intermetallic Ti₂Al (space group P6₃/mmc, hexagonal) | HSE06 | calculated band gap 0.00 eV
Gd₂SCl₄(001) slab (space group C2/c, monoclinic), slab thickness = 10.3 Å | HSE06 | calculated band gap 4.39 eV
intermetallic Au₄Cu₂Zn₃, (001) film, thickness ≈ 12 Å, indices referred to the ordered cell, Cd substituted for the outermost Au | HISS | calculated band gap 0.00 eV
intermetallic Pd₃CuGa₂(110) slab (space group P4/mmm, tetragonal), slab thickness = 4.4 Å | LDA | calculated band gap 0.00 eV